Simulation summary

According to SG4, KRbAl2S4 (Pm) has an orientationally averaged electronic relative permittivity εr,∞ of 3.178 and a direction-averaged n(0) of 1.783.

According to DFT-r2SCAN, AlBN2 (R3m, no. 160) (at 5 GPa) (remark: doubtful) has a lattice thermal conductivity in the c direction at 300 K of 39.10 W/m-K.